Simulation summary

We ran hybrid DFT (HSE06) on CsNa2P (R-3m) and found that its atomic volume is 32.6 Å³ per atom.

When Zr2TiS3H3Br3 (Cm) is calculated with DFT (LDA), the atomic volume is 16.1 Å³ per atom.

When ordered In0.8Ga0.2N (I-4) is calculated with DFT (r2SCAN), the atomic volume is 14.7 Å³ per atom.

We ran DFT (r2SCAN) on MgGa2Se3Te (P1) and found that its atomic volume is 27.4 Å³ per atom.